At the r2SCAN level, LuB3 (lutetium boride) (Pmc2_1, orthorhombic) shows a shear modulus of 141 GPa and a Young's modulus of 334 GPa.